DFT results

DFT-r2SCAN run on KUO3Br (Cmcm) finished: average volume of potassium atoms by Bader partitioning = 20.8 Å^3, average volume of uranium atoms by Bader partitioning = 15.3 Å^3, average volume of oxygen atoms by Bader partitioning = 16.5 Å^3, average volume of bromine atoms by Bader partitioning = 39.5 Å^3